rev-vdW-DF2 predicts that SiH* → H* + Si* on SiCl-precovered Rh(111) (7.0 SiCl/nm²) (1.01 nm² cell) (remark: this method missed its lab check on clean surfaces' barriers; the barrier may be too high, as the path starts above the reactants' lowest state; the layer rearranges into a higher form than its reference, and a lower one may exist; the clean surface's value is doubtful) has a change in apparent activation energy relative to the clean surface, both measured from the gas phase of 0.39 eV.
optB88-vdW//rev-vdW-DF2 gives CH3CH2OH* dissociation to CH2CH2OH* and H* on the PhEt-covered Ru(0001) surface (1.3 PhEt/nm²) (1.59 nm² cell, PhEt: ethylbenzene) (remark: the same calculation in rev-vdW-DF2 missed its lab check on clean surfaces' barriers; the clean surface's cell may differ in width) a change in apparent activation energy relative to the clean surface, both measured from the gas phase of 0.34 eV.
r2SCAN+rVV10//rev-vdW-DF2 gives decomposition of adsorbed Mo(C6H6)(CO)3 to adsorbed Mo(CO)3 and adsorbed C6H6 on Mo(110) with 11.4 preadsorbed O atoms per nm² (1.75 nm² cell) (remark: the same calculation in rev-vdW-DF2 missed its lab check on clean surfaces' barriers; the layer has a lower arrangement that the search missed; the surface itself rearranges; the layer rearranges into a higher form than its reference, and a lower one may exist; only an estimate, as no saddle converged; the clean surface's cell may differ in width; the clean surface's value is doubtful) a change in apparent activation energy relative to the clean surface, both measured from the gas phase of 4.98 eV.